{"compound": "a-InGaZnO4", "system": "Ga atom (bonded to 4 O; 2.38 Å from the defect) at interstitial H (charge +1; as a hydroxyl; nearest metals Ga at 2.4 Å, Ga at 2.5 Å, In at 2.5 Å, In at 2.6 Å and Zn at 3.3 Å)", "method": "LAK on r2SCAN geometries", "remark": "such values missed their lab check; a learned potential made the glass", "gallium-71 quadrupolar coupling C_Q [MHz]": -11.2}